formula; symmetry; case; method; mean density of states in a window of roughly ±0.2 eV centred on EF [states/eV per atom]
orthorhombic ordered Hf0.5Zr0.5N; #59; (100) surface, t_film = 9.4 Å; PBE; 0.512